hexagonal La2O3 [P-3m1], Zr on La's site next to a vacancy of O, charge 0, spin 1/2, on the O site with 4 La at a mean 2.39 Å, about Cs symmetry / PBEsol on HSE06 geometries (remark: this charge is never the stable one) / total lanthanum spin population 0.49 electrons / total oxygen spin population 0.36 electrons / total zirconium spin population 0.15 electrons
zircon (ZrSiO4), N-on-O substitution paired with a La-on-Zr substitution (N_O–La_Zr), charge +1, spin 1/2, about C1 symmetry / r²SCAN on HSE06 geometries (remark: a lower, rearranged state exists) / total lanthanum spin population 0.02 electrons / total nitrogen spin population 0.65 electrons / total oxygen spin population 0.32 electrons / total silicon spin population 0.01 electrons / total zirconium spin population 0.01 electrons